Calculations on PmSI (R-3m) with HSE (remark: 4f levels left out) yield a theoretical band-gap energy of 3.28 eV.